Ir(111)-(2×2) with 0.25 ML of O in fcc sites, surface Ir atom (bonded to H and 9 Ir; 1.2 Å below the adsorbate-free surface's top heavy atom; one of 3 alike) beside intact adsorbed Al(NMe2)3, adsorption density 0.98 nm⁻² | RPBE ΔSCF on r2SCAN+rVV10 geometries (remark: its lab check passed, but had no case like this) | Ir 4f7/2 binding energy (referenced to the Fermi level, calibrated to one measured line) 60.34 eV | ΔE_B(Ir 4f7/2) relative to the substrate line -0.47 eV